compound; symmetry; case; method; remark; result
bixbyite indium oxide; Ia3̄, no. 206; Ru in an interstitial position; DD-RSH-CAM; -; "distance from the Ru atom to its nearest neighbour, O (charge +5) 1.90 Å; distance from the Ru atom to its nearest neighbour, O (charge +4) 1.91 Å; distance from the Ru atom to its nearest neighbour, O (charge +3) 2.02 Å; distance from the Ru atom to its nearest neighbour, O (charge +2) 2.14 Å"
monoclinic ZrO2; P21/c; Ru on Zr's site; HSE06; -; "distance from the Ru atom to its nearest neighbour, O (charge 0) 1.93 Å; displacement of the Ru atom from the lattice site (charge 0) 0.23 Å; distance from the Ru atom to its nearest neighbour, O (charge -1) 1.99 Å; displacement of the Ru atom from the lattice site (charge -1) 0.24 Å; distance from the Ru atom to its nearest neighbour, O (charge -2) 2.04 Å; displacement of the Ru atom from the lattice site (charge -2) 0.35 Å"
t-hafnium oxide; -; Ru dopant on a Hf site; DD-RSH-CAM; this charge state isn't settled; "distance from the Ru atom to its nearest neighbour, O (charge +4) 1.71 Å; displacement of the Ru atom from the lattice site (charge +4) 0.36 Å; distance from the Ru atom to its nearest neighbour, O (charge +3) 1.85 Å; displacement of the Ru atom from the lattice site (charge +3) 0.66 Å; distance from the Ru atom to its nearest neighbour, O (charge +2) 1.80 Å; displacement of the Ru atom from the lattice site (charge +2) 0.26 Å"